Calculated properties

When Pb$_3$SeTe$_2$ (10$\bar{1}$0) (No. 164) (15.5-Å-thick slab) is calculated with PET-OMat-S (machine-learned potential), the E$_{surf}$ is 0.28 J/m2. When In replacing Al (In$_\text{Al}$) (site 1 of 4) in Nb$_3$Al$_5$ (No. 47) (1 of 20 replaced) is calculated with DFT-PBEsol, the a-axis lattice constant is 3.852 Å, the length of lattice vector b is 4.063 Å, the c-axis length is 8.285 Å, the doped-site bond distance d$_{avg}$, averaged over the 12 nearest neighbours is 2.920 Å and the relative change in volume per atom is 1.069 %. We ran DFT (LDA) on a neutral Ga vacancy in a sheet of GaS (36-atom cell) (remark: doubtful) and found that its work function Φ is 6.36 eV. When Ag replacing Hg (Ag$_\text{Hg}$) in Hg$_2$ZnTe$_3$ (No. 5) (1 of 8 replaced) is calculated with DFT-r2SCAN (remark: doubtful: it includes the strain energy of another functional's geometry), the substitutional energy is 0.54 eV. When a two-dimensional (2D) nanosheet of WSeS is calculated with DFT-r2SCAN (remark: doubtful), the valence band maximum below the vacuum level is 5.41 eV. We ran BLYP on Mn$_2$CoNi (1 1 0) (No. 123) (4.0-Å-thick slab) (remark: doubtful: it includes the strain energy of another functional's geometry) and found that its E$_{surf}$ is 1.76 J/m2. When a free-standing 2D crystal of NbSeSBr2 (#12) (2 layers thick) is calculated with DFT (LDA), the CBM depth below vacuum is 4.65 eV. When LiTiO$_2$ (No. 141) is calculated with DFT-r2SCAN, the DOS near E$_F$ (about ±0.4 eV) is 0.310 states/eV per atom.